Computed values

Task: estimate the r2SCAN+rVV10 result for C11H21O2P in P-1.
Answer: C45 1.2 GPa, C46 -1.7 GPa and C56 -1.5 GPa

Task: estimate the r2SCAN result for TiRhPdCu in Pmmm.
Answer: C44 117 GPa, C55 112 GPa and C66 125 GPa

Q: What does r2SCAN+rVV10 give for La6Sb3As2Te in C2/m?
A: The C46 is -9.8 GPa.

Task: estimate the r2SCAN result for Ca3C3Cl2 in Cmcm.
Answer: C44 19.9 GPa, C55 10.7 GPa and C66 30.1 GPa

Task: estimate the r2SCAN result for Th2S3 in Pnma.
Answer: C11 189 GPa, C12 67.4 GPa, C13 72.8 GPa, C22 167 GPa, C23 79.2 GPa and C33 113 GPa

Task: estimate the r2SCAN+rVV10 result for Ba2ScAlSe5 in Cmc21.
Answer: C11 93.8 GPa, C12 25.5 GPa, C13 31.8 GPa, C22 56.5 GPa, C23 33.9 GPa and C33 60.3 GPa

Q: What does r2SCAN+rVV10 give for C5H8N2 in P21/c?
A: The C11 is 17.4 GPa, the C12 is 7.9 GPa, the C13 is 11.1 GPa, the C22 is 15.2 GPa, the C23 is 8.7 GPa and the C33 is 19.0 GPa.

Task: estimate the r2SCAN+rVV10 result for C4H3Cl4O4Rb in P-1.
Answer: C44 5.4 GPa, C55 7.3 GPa, C66 5.4 GPa, C14 -1.4 GPa, C15 -0.2 GPa and C16 0.1 GPa

Q: What does r2SCAN give for ScVIr2Sb2 in Pmn21?
A: The C44 is 72.5 GPa, the C55 is 68.7 GPa and the C66 is 58.1 GPa.

Task: estimate the r2SCAN result for La4Ni5Cu2 in P2/m.
Answer: C46 2.8 GPa

Q: What does r2SCAN give for ScMoAl2 in Immm?
A: The C11 is 180 GPa, the C12 is 108 GPa, the C13 is 111 GPa, the C22 is 218 GPa, the C23 is 68.0 GPa and the C33 is 191 GPa.

Task: estimate the r2SCAN result for BaPb(BO3)2 in R-3.
Answer: C15 -13.4 GPa

Task: estimate the r2SCAN result for CaCr4C4 in I4/m.
Answer: C16 -8.1 GPa

Task: estimate the r2SCAN result for ScMg2Pd3 in P4/mmm.
Answer: C11 122 GPa, C12 98.9 GPa, C13 103 GPa, C33 108 GPa, C44 47.2 GPa and C66 63.5 GPa

Q: What does r2SCAN give for Heusler Co2MnSn?
A: The C11 is 252 GPa, the C12 is 134 GPa and the C44 is 124 GPa.

Task: estimate the r2SCAN result for TaVB2 in Amm2.
Answer: C11 617 GPa, C12 161 GPa, C13 116 GPa, C22 522 GPa, C23 159 GPa and C33 607 GPa